Calculated properties

compound & system & method & remark & result \\
\hline
4H-SiC(0001), with one H on each top Si atom & surface Si atom (bonded to H and 3 C; level with the surface's top heavy atom; one of 12 alike) & r2SCAN ΔSCF on r2SCAN+rVV10 geometries & - & core-level Si 2p3/2 binding energy (from the vacuum level, calibrated to one measured line) 105.52 eV; core-level Si 2p3/2 binding-energy shift (relative to the substrate's own line) -0.11 eV; initial-state part of the Si 2p3/2 shift (relative to the substrate's own line) -0.35 eV; final-state (screening) part of the Si 2p3/2 shift (relative to the substrate's own line) 0.24 eV \\
zinc-blende GaP & pair made of substitutional Ti on the Ga site and a Ga vacancy defect (TiGa–VGa), at the lowest point of the migration energy curve & HSE06 & not checked against measurements & lowest principal value of the elastic dipole (positive if it expands the crystal) (charge -2, Fermi level at the valence band top) -5.7 eV; middle principal value of the elastic dipole (positive if it expands the crystal) (charge -2, Fermi level at the valence band top) -3.7 eV; highest principal value of the elastic dipole (positive if it expands the crystal) (charge -2, Fermi level at the valence band top) -2.5 eV \\
amorphous SiO2 with 4.1 OH per nm² & reaction O-H* + Mo(PhEt)2 → O-Mo(PhEt)(PhEt·H)* (Mo(PhEt)2 = bis(ethylbenzene)molybdenum) at a full inhibitor layer of butylphosphonic acid (bound by BuPO3H2 + OH* → PC4H10O3* + H2O; 3.4 per nm²), less one molecule per cell,, 1.45 nm² cell, gas at 10 Pa & transition-state theory on optB88-vdW//r2SCAN+rVV10 & not checked against measurements; a spectator ligand has slipped on or left its metal; an unconfirmed saddle; one patch of a glass that a learned potential made; the slab has a lower form; with estimated vibrations & Arrhenius activation energy of the reaction from the adsorbed state (250 °C) 2.87 eV; log10 of the rate constant of the reaction from the adsorbed state in s⁻¹ (250 °C) -14.9; log10 of the reverse rate constant in s⁻¹ (250 °C) -4.5; log10 of the reaction probability per collision (250 °C) -21.7 \\
NH$_3$* + O* -> NH$_2$* + OH* on Co (0001) & - & RPBE//rev-vdW-DF2 & not checked against measurements & reaction energy (each species adsorbed separately) 0.37 eV \\
the gas-phase reaction Ta(nBu)Cl4 → TaHCl4 + C4H8 & C4H8: 1-butene & CCSD(T)//PBE0-D3(BJ) & not checked against measurements & reaction enthalpy at 298 K 115.9 kJ/mol \\
clean p(2×2)-reconstructed Si(100) surface with asymmetric (buckled) dimers after uptake of 1.7 Br atoms/nm² & reaction Br(g) → Br(surface), in-plane supercell area: 1.18 nm2 & r2SCAN+rVV10 & this method missed its lab check on metals & mean reaction energy (from zero up to this coverage) -3.64 eV \\
amorphous InGaZnO_x (In/Ga/Zn molar ratio 1/3/2) & O atom (neighbours Ga at 1.90 Å (which has 5 O), Ga at 1.94 Å (4 O), Zn at 2.18 Å (4 O), In at 2.25 Å (5 O); 1.91 Å from the defect) at an O vacancy (charge +2; the missing O was bonded to 3 Ga; nearest metals Ga at 1.9 Å, Ga at 1.9 Å, Ga at 2.4 Å, Zn at 2.7 Å and Zn at 3.1 Å), spectrum broadened by 1 eV, photon energies calibrated using the experimental ZnO peak & r2SCAN with half a core hole & such values missed their lab check; a learned potential made the glass & onset of the O K-edge absorption (where the cross-section reaches 0.25 Mb) 531.77 eV; centroid of the O K-edge absorption (over 528 to 548 eV) 538.89 eV; peak energy of the O K-edge absorption (1st of 2 peaks) 535.2 eV; peak energy of the O K-edge absorption (2nd of 2 peaks) 537.6 eV \\
an isolated pair of neutral Zn and Tl atoms & lowest electronic state found, classical scattering by the repulsive part of the potential, by centre-of-mass energy & scalar-relativistic PBE0 & not checked against measurements & momentum-transfer cross section (at 100 eV) 4.81 Å²; momentum-transfer cross section (at 300 eV) 3.11 Å²; momentum-transfer cross section (at 1000 eV) 1.74 Å²; momentum-transfer cross section (at 3000 eV) 0.965 Å² \\